Q: What does DFT (LDA) give for a stack of 7 MoS₂ monolayers arranged as AbA BcB CaC AbA BcB CaC AbA (site order: bottom to top, uppercase = anion) (remark: not checked against measurements)?
A: The valence band maximum with respect to the top-surface vacuum level is -5.534 eV and the vacuum-aligned CBM (top-side vacuum reference) is -4.971 eV.

Q: What does rev-vdW-DF2 with spin-orbit coupling give for the AbA BcB CbC polytype of 3-layer WS₂ (site order: bottom to top, uppercase = anion) (remark: not checked against measurements)?
A: The E_VBM(Γ) − E_vac (top side) is -5.440 eV, the fraction of the VBM state localized on layer 1 from the bottom is 18 %, the fraction of the VBM state localized on layer 2 from the bottom is 59 %, the fraction of the VBM state localized on layer 3 from the bottom is 22 %, the CBM at 0.53 of Γ→K vs. vacuum (top surface) is -4.343 eV and the fraction of the CBM probability density in layer 1 from the bottom is 45 %.

Q: What does DFT (LDA) give for a 5-layer stack of BN in Ab Bc Ca Ab Bc stacking (site order: bottom to top, uppercase = anion) (remark: not checked against measurements)?
A: The valence band maximum with respect to the top-surface vacuum level is -5.542 eV and the vacuum-aligned CBM (top-side vacuum reference) is -1.807 eV.

Q: What does rev-vdW-DF2 with spin-orbit coupling give for an R-stacked bilayer of trigonal prismatic WSe₂ with the top-layer anions directly above the bottom-layer metal atoms (layers pressed together at 8 GPa, registry given from bottom to top, anions as capital letters) (remark: not checked against measurements)?
A: The E_VBM(Γ) − E_vac (top side) is -4.826 eV, the fraction of the VBM state localized on layer 1 from the bottom is 45 %, the fraction of the VBM state localized on layer 2 from the bottom is 55 %, the CBM at 0.56 of Γ→K vs. vacuum (top surface) is -4.047 eV, the fraction of the CBM probability density in layer 1 from the bottom is 69 % and the fraction of the CBM probability density in layer 2 from the bottom is 31 %.